DFT results

a shorted capacitor of tetragonal (P4mm) KNbO3 (001) between Al(001) electrodes, 16 cation planes thick, ending in NbO2 below and KO above, fcc Al strained to fit the film, abrupt single-domain model; LDA on r2SCAN+rVV10 geometries (remark: not checked against measurements; an electrode reconstructed; sensitive to the k-mesh; carriers spilled into the film in r2SCAN+rVV10, so barriers and fields reflect a pinned band edge, not the interface); difference between the polarities in the two interfaces' mean electron barrier (polarized up minus down) -0.12 eV
gas-phase reaction SiCl3(CH2CH2CH3) + Si(OCH3)(OSiH3)3 → Si(OSiH3)3(OSiCl2(CH2CH2CH3)) + CH3Cl, second reactant: a molecular model of a methoxy group; surface modeled: silica; r2SCAN-D4//ωB97X-D3(BJ) (remark: not checked against measurements); reaction enthalpy at 298 K -63.8 kJ/mol
the gas-phase dissociative ionization e⁻ + SnCl(NH2)3 → Sn(NH2)3⁺ + Cl + 2 e⁻; B2GP-PLYP-D3(BJ)//ωB97X-D3(BJ) (remark: not checked against measurements; a structure keeps a stray imaginary mode); thermochemical threshold energy at 0 K 10.45 eV
dissociative electron attachment to gas-phase InCl3(PH3) yielding InCl2(PH3)⁻ + Cl; PBE0-D3(BJ)//ωB97X-D3(BJ) (remark: not checked against measurements); thermochemical threshold energy at 0 K 0.95 eV
ordered Ge0.25Si0.75 (space group P-4m2), substitutional H on the Ge site, alloy with ordered site occupancies; r2SCAN with HSE06 band edges (remark: a less sure level; such peaks were too low in GaN; this method missed its lab check on levels); emission peak if radiative (hole capture at charge -1) 0.46 eV
amorphous indium zinc oxide (In:Zn = 1:2 in atomic ratio) with interstitial oxygen, charge -1, with O bonded to Zn at 1.95 Å, In at 2.21 Å, Zn at 2.25 Å, Zn at 2.36 Å; r²SCAN (remark: a learned potential made the glass); Bader charge of that O -1.02 e
Br on S's site in free-standing monolayer 2H-MoS2; HSE (remark: not checked against measurements); formation energy when neutral (from solid Br and α-S) 1.75 eV
amorphous 1:3:2 indium-gallium-zinc oxide, O atom (bonded to 2 Ga and 2 Zn at 1.86 to 2.11 Å), pristine, quenched model 4; r2SCAN with semicore states (remark: such values missed their lab check; a learned potential made the glass); quadrupole coupling C_Q of ¹⁷O -2.11 MHz
amorphous 2:3:1 indium-gallium-zinc oxide, O atom (neighbours Ga at 1.91 Å (which has 4 O), Zn at 2.08 Å (4 O), In at 2.25 Å (5 O), In at 2.31 Å (5 O); 2.26 Å from the defect) at an O vacancy (charge +2; the missing O was bonded to 1 In and 2 Ga; nearest metals In at 2.2 Å, Ga at 2.2 Å, Ga at 2.3 Å, In at 3.4 Å and Zn at 3.4 Å); HSE06 ΔSCF on r2SCAN geometries (remark: not checked against measurements; a learned potential made the glass; without the cell's charged background, about 0.2 eV higher per unit of positive charge); core-level O 1s binding-energy shift (relative to its element's mean in the defect-free film) 0.53 eV
gas-phase reaction [CaF2]2 → 2 CaF2; CCSD(T)//PBE0-D3(BJ) (remark: not checked against measurements); dissociation enthalpy at 298 K 286.2 kJ/mol
amorphous InGaZnO4 (cooled at 3 K/ps), In atom (neighbours O at 2.15, 2.20, 2.27, 2.28, 2.32 and 2.42 Å; nearest metal Zn at 3.16 Å; 2.58 Å from the defect) at an O vacancy (charge +1; the missing O was bonded to 3 In and 1 Zn; nearest metals In at 2.1 Å, Zn at 2.2 Å, In at 2.6 Å, In at 3.1 Å and In at 3.3 Å); HSE06 on r2SCAN geometries (remark: not checked against measurements; a learned potential made the glass; it may ionize in a larger cell; this method's Ga and In couplings were 30 to 70% too small in two measured radicals; the isotropic part lacks core polarization; this form is never the stable one in HSE06); isotropic ¹¹⁵In hyperfine coupling 587 MHz; principal ¹¹⁵In hyperfine value (smallest in size) 579 MHz; principal ¹¹⁵In hyperfine value (middle in size) 580 MHz; principal ¹¹⁵In hyperfine value (largest in size) 603 MHz
HfZrO4 (space group Pc), interstitial O next to interstitial O, polar orthorhombic phase, Hf and Zr in alternate (001) planes, charge -1, spin 1/2, about C1 symmetry, nucleus: Hf with 8 O at 2.03 to 2.31 Å, 4.31 Å from the atom with the most spin; HSE (remark: this charge is never the stable one); net spin on the atom (in its Voronoi cell) 0.016 electrons; net p spin on the atom (in its PAW sphere) 0.002 electrons; net d spin on the atom (in its PAW sphere) 0.013 electrons
α-Si3N4 (space group P31c), substitutional H on the N site, 2a site, CN = 3 (Si), d_avg = 1.73 Å; DD-RSH-CAM (remark: a further charge may be stable; the carriers may be the host's own; a charge may not be stable); lowest stable charge -4 e
amorphous 1:1:4 indium-gallium-zinc oxide, Ga atom (bonded to 4 O; 3.99 Å from the defect) at an O vacancy (charge +2; the missing O was bonded to 4 Zn; nearest metals Zn at 2.0 Å, Zn at 2.1 Å, Zn at 2.2 Å, Zn at 2.8 Å and Zn at 3.3 Å); HSE06 on r2SCAN geometries (remark: such values missed their lab check; a learned potential made the glass); quadrupole coupling C_Q of ⁷¹Ga 7.1 MHz
SiI2 adsorbed on the Si-terminated Mo5Si3(110) surface; rev-vdW-DF2 (remark: this method missed its lab check on binding energies); harmonic free energy of adsorption at 10 Pa (200 °C) -1.44 eV; harmonic free energy of adsorption at 10 Pa (300 °C) -1.17 eV; harmonic free energy of adsorption at 10 Pa (400 °C) -0.90 eV
AlN, substitutional Li on the Al site paired with substitutional Ti on the Al site, minimum-energy configuration at every charge state; DD-r2SCAN (remark: not checked against measurements); lowest principal value of the elastic dipole (positive if it expands the crystal) (charge -2, Fermi level at the valence band top) -7.8 eV; middle principal value of the elastic dipole (positive if it expands the crystal) (charge -2, Fermi level at the valence band top) 22.6 eV; highest principal value of the elastic dipole (positive if it expands the crystal) (charge -2, Fermi level at the valence band top) 22.8 eV
third intermediate in the aqueous cleavage of the Si-N bond of Si(NH2)2F-NHSiH3 (a cluster model of silicon nitride) by HF with acetic acid, 3 further explicit waters, etchant at 1 mol/L, its parts already together, associative path; at this point: adduct; B3LYP-D4/C-PCM; Si-N distance (bond to the leaving group) 1.773 Å; Si-O distance (new bond) 1.856 Å; angle between the new bond and the bond to the leaving group 178 degrees
gaseous YCl2(NCO), name: dichloro(isocyanato)yttrium; binary-encounter-Bethe (BEB) theory on Hartree-Fock orbitals with an ωB97M-V threshold (remark: not checked against measurements; Hartree-Fock's electronic state may differ from DFT's); total electron-impact ionization cross section at 12 eV 0.0919 Å²; total electron-impact ionization cross section at 15 eV 1.62 Å²; total electron-impact ionization cross section at 20 eV 4.74 Å²; total electron-impact ionization cross section at 30 eV 9.08 Å²; total electron-impact ionization cross section at 50 eV 12.8 Å²; total electron-impact ionization cross section at 70 eV 13.7 Å²
amorphous 5:1:6 indium-gallium-zinc oxide, Ga atom (bonded to 4 O; 2.85 Å from the defect) at interstitial H (charge -1; as a hydroxyl; nearest metals In at 2.6 Å, In at 2.7 Å, In at 2.7 Å, Zn at 2.8 Å and Ga at 2.9 Å); r²SCAN (remark: such values missed their lab check; a learned potential made the glass; metals trap two of the electrons, and in HSE06 such forms are almost never as stable as charge +1; includes a lasting rearrangement of the glass); quadrupole coupling C_Q of ⁷¹Ga 22.6 MHz; field-gradient asymmetry η 0.73
the reaction O2* → 2 O* on Rh(111) precovered with 6.0 Cl per nm², 1.01 nm² cell; rev-vdW-DF2 (remark: not checked against measurements); reaction energy (each species adsorbed separately) -2.01 eV
Cu (space group Fm-3m), Mn impurity on the (100) surface, unreconstructed vicinal (9 -1 1) surface, steps along [011], terrace width 11.4 Å, one Mn atom per 7.6 Å of step length; GGA-PBEsol (remark: not checked against measurements; the binding is too near zero to tell its sign); binding energy to the step (from its best terrace site to its best step site, positive if it gathers at steps) 0.04 eV; change in the step energy per length (on moving the Mn from the terrace to the step) -5 meV/Å; log10 of the ratio of its best step site's occupancy to its best terrace site's (dilute Boltzmann estimate at 25 °C) 0.7; log10 of the ratio of its best step site's occupancy to its best terrace site's (dilute Boltzmann estimate at 200 °C) 0.4; log10 of the ratio of its best step site's occupancy to its best terrace site's (dilute Boltzmann estimate at 400 °C) 0.3
a single Ir adatom on Ti(0001) under 1.5% of biaxial tension; GGA-PBEsol; distance to the nearest Ti atom (at the easiest hop's saddle) 2.32 Å; height above the clean surface's outermost atom (at the easiest hop's saddle) 1.64 Å; magnitude of its Hirshfeld spin moment (at the easiest hop's saddle) 0.00 μB
thermal ALD of TiSi2 with TiI4 precursor followed by Si3H8 co-reactant on TiSi2(021) (C49 phase, Si termination, a < c < b), doses: 10 Pa for 2 s then 100 Pa for 10 s, with 5 s purges; a mean-field microkinetic model on optB88-vdW//rev-vdW-DF2 (worse than guessing on published processes) (remark: this model missed its lab check; some by-products' volatility is assumed; self-limited growth); net Si growth per cycle (300 °C) 0.92 atoms/nm²; net Ti growth per cycle (300 °C) 0.46 atoms/nm²; net Si growth per cycle (400 °C) 3.2 atoms/nm²; net Ti growth per cycle (400 °C) 1.6 atoms/nm²
F/a-HfO2 at 6.7 F atoms nm⁻², surface Hf atom (bonded to 5 F and O; 1.8 Å below the surface's top heavy atom); r2SCAN ΔSCF on r2SCAN+rVV10 geometries (remark: its lab check passed, but had no case like this; one small patch, and a learned potential made the glass; the surface is metastable, as it has a lower form; less sure for a transition metal in a compound); core-level Hf 4f7/2 binding-energy shift (relative to the substrate's own line) 1.56 eV; initial-state part of the Hf 4f7/2 shift (relative to the substrate's own line) 0.88 eV; final-state (screening) part of the Hf 4f7/2 shift (relative to the substrate's own line) 0.68 eV
free-standing α-PbO2-type (Pbcn) TiO2(001) slab with 3 cation layers, bare slab, Miller indices for a 4.5 × 5.5 × 4.9 Å cell; r2SCAN on r2SCAN+rVV10 geometries (remark: not checked against measurements); surface energy (mean of both faces) 1.44 J/m²; magnitude of the difference between its faces' vacuum levels 0.00 eV
rutile cell of 8 TiO2 formula units with substitution of 1 Al for Ti and 1 F for O, (110) film with in-plane lattice fixed to MoO2, most favorable arrangement found, P1 symmetry, a ≤ b in the ideal rutile frame; r2SCAN+rVV10 (remark: not checked against measurements; undoped rutile TiO2 comes out much too soft; includes local shifts around the defects); mean polar displacement of Ti along a 0.026 Å; mean polar displacement of Ti along b 0.027 Å; mean polar displacement of Ti along c 0.038 Å
bare RuAl(110), surface Ru atom (bonded to 6 Al and 4 Ru, and to 2 F of the adsorbate; 0.1 Å above the adsorbate-free surface's top heavy atom) beside reacted hexafluorobutadiene (split into 3 × F (on Al and Ru) and C4F3 (on Al and Ru)), coverage 1.00 per nm²; r2SCAN+rVV10 (remark: other products may be lower); shortest bond length Ru-Al 2.54 Å; longest bond length Ru-Al 2.67 Å; shortest bond length Ru-Ru 2.87 Å; longest bond length Ru-Ru 3.10 Å; shortest bond length Ru-F (to the adsorbate) 2.24 Å; longest bond length Ru-F (to the adsorbate) 2.25 Å
a-In-Ga-O (cation ratio In:Ga = 1:2), O atom (bonded to 1 In and 3 Ga; 3.57 Å from the defect) at interstitial H (charge -1; as a hydroxyl; nearest metals Ga at 2.3 Å, Ga at 2.5 Å, In at 2.7 Å, Ga at 2.9 Å and In at 3.1 Å); r²SCAN (remark: such values missed their lab check; a learned potential made the glass; metals trap two of the electrons, and in HSE06 such forms are almost never as stable as charge +1); quadrupole coupling C_Q of ¹⁷O 3.44 MHz; field-gradient asymmetry η 0.75
a-In-Ga-O (cation ratio In:Ga = 1:1), O atom (neighbours In at 2.14 Å (which has 5 O), In at 2.19 Å (6 O), In at 2.23 Å (6 O), In at 2.26 Å (6 O); 2.36 Å from the defect) at an O vacancy (charge +2; the missing O was bonded to 2 In and 1 Ga; nearest metals In at 2.1 Å, Ga at 2.5 Å, In at 2.6 Å, In at 3.2 Å and In at 3.3 Å), 1 eV broadening, energies calibrated against the measured ZnO peak; r2SCAN with half a core hole (remark: such values missed their lab check; a learned potential made the glass; includes a lasting rearrangement of the glass); onset of the O K-edge absorption (where the cross-section reaches 0.25 Mb) 531.34 eV; centroid of the O K-edge absorption (over 528 to 548 eV) 538.25 eV; peak energy of the O K-edge absorption (1st of 3 peaks) 533.7 eV; peak energy of the O K-edge absorption (2nd of 3 peaks) 537.8 eV; peak energy of the O K-edge absorption (3rd of 3 peaks) 541.6 eV
monoclinic ZrO2(-111) ALD starting surface with 4.5 bridging hydroxyls (OH) per nm², reaction (O)2Zr(C5H5)(NMe2)* + H2O → (O)2Zr(C5H5)(OH)* + HNMe2 (co-reactant's ligand exchange; following O-H* + ZrCp(NMe2)3 → O-Zr(C5H5)(NMe2)2* + HNMe2 and then O-H* + O-Zr(C5H5)(NMe2)2* → (O)2Zr(C5H5)(NMe2)* + HNMe2; the grafted Zr is bonded to three O of the surface), cell cross-section 1.33 nm² parallel to the surface; r2SCAN+rVV10 (remark: not checked against measurements); adsorption energy before reaction (negative if bound) -1.17 eV; reaction energy (from the separated reactants to the separated products) -0.38 eV; reaction energy (from the separated reactants to the separated products, at the best site found) -0.66 eV; reaction energy (from the separated reactants to the adsorbed products, before desorption) -1.71 eV; desorption energy of the gaseous product 1.33 eV
gas-phase dissociative electron attachment e⁻ + TeHPh → TePh⁻ + H; r2SCAN-D4//ωB97X-D3(BJ) (remark: not checked against measurements); thermochemical threshold energy at 0 K 0.50 eV
Ge-Si bond breaking by F⁻(aq) in SiGe modeled as a Ge(SiH3)(OH)2-SiH3 cluster, no further explicit waters, etchant at 1 mol/L, associative path; DLPNO-CCSD(T)/CBS//B3LYP-D4 plus ωB97M-V/SMD solvation (remark: this method missed its lab check; with so few waters the separated reactants lie too high, so the etchant seems too reactive); Gibbs energy of the reactant complex relative to the separated reactants (25 °C) -24.7 kJ/mol; Gibbs energy of the first transition state relative to the separated reactants (Ge-F forms, 25 °C) -11.7 kJ/mol; Gibbs energy of the first intermediate relative to the separated reactants (adduct, 25 °C) -22.8 kJ/mol; Gibbs energy of the second transition state relative to the separated reactants (Ge-Si breaks, 25 °C) 46.9 kJ/mol; Gibbs energy of the second intermediate relative to the separated reactants (with the bond broken and a new group on the center, 25 °C) 40.8 kJ/mol; Gibbs energy of the third transition state relative to the separated reactants (H transfer, 25 °C) 52.7 kJ/mol